compound, space group, case, theory, remark, result
ScZr2C2O2, R-3m, (0001) surface, r2SCAN, -, surface energy 0.44 J/m²
Sm2TaC2N, "P-3m1, trigonal", -, r2SCAN, 4f moments left out, net magnetic moment 0.00 μB per atom
Ti2Ru2Rh2Al3, I4/mmm, -, r2SCAN, -, calculated band gap 0.00 eV
Th7Co4Si9, "P-6, hexagonal", -, r2SCAN, -, net magnetic moment 0.00 μB per atom
TlAg7Bi8F32, P4/mmm, (101) surface, r2SCAN, -, surface energy 0.32 J/m²
PdIn, "C2/m, monoclinic", -, r2SCAN, -, bulk modulus 118 GPa
Li5Ga2C12, "P-3m1, trigonal", -, r2SCAN+rVV10, -, formation energy -0.08 eV per atom
La12PuIr5O36, "P-1, triclinic", -, r2SCAN, -, volume 14.9 Å³ per atom
Al28SiC20, R-3, -, SCAN, -, formation energy -0.19 eV per atom
Ba7Bi8TeCl40, "P2, monoclinic", spin-unpolarized, HSEsol, -, volume 34.4 Å³ per atom
BaRuP2O7, "P21/c, monoclinic", -, r2SCAN+rVV10, -, formation energy -2.33 eV per atom
V2Ge2C, "P63/mmc, hexagonal", -, r2SCAN, -, net magnetic moment 0.00 μB per atom